bare (111)-oriented Cu, band of the wag of CH2 bonded to C and S (mixed with the rock of CH3 bonded to C; one mode per cell) at the reacting site after the step EtSH → SEt* + H* (EtSH dissociates at a bond to H), 0.9 nm² cell / PBEsol (remark: not checked against measurements; the product may have lower forms) / IR intensity per cell with the field normal to the surface 8.8 km/mol
(101)-oriented alpha-cristobalite SiO2 with 4.9 Q3 Si-OH surface sites per nm², band of the O-H stretch of OH bonded to Hf (the highest in wavenumber of 3 such; one mode per cell) at the reacting site before the step Hf-O-H* + TiCl4 → Hf-O-TiCl3* + HCl (earlier: HfCl4 binds at O-H and loses Cl as HCl, then H2O replaces the grafted group's Cl with OH, releasing HCl (three times)), 1.6 nm² cell / rev-vdW-DF2 (remark: not checked against measurements) / IR intensity per cell with the field normal to the surface 99 km/mol
β-Si3N4(0001) with 6.0 NH2 and 6.0 NH per nm², band of the antisymmetric Mo-F stretch of F bonded to Mo (mixed with the motion of the slab's own bonds; 2 modes per cell) at the reacting site after the step N-H* + MoF6 → N-MoF5* + HF, 1.5 nm² cell / PBEsol (remark: not checked against measurements; other bonds also changed, which the equation doesn't show; the product may have lower forms; less sure, as it couples to atoms that were held) / IR intensity per cell with the field normal to the surface 5.8 km/mol
Ru(0001) covered by a quarter monolayer of hcp-hollow O in a (2×2) structure, band of the C-H stretch of CH3 bonded to C (the higher in wavenumber of 2 such; one mode per cell) at the reacting site after the step ZnEt2 → ZnEt* + Et*, 1.0 nm² cell / r2SCAN+rVV10 (remark: not checked against measurements; the product may have lower forms) / IR intensity per cell with the field normal to the surface 0.7 km/mol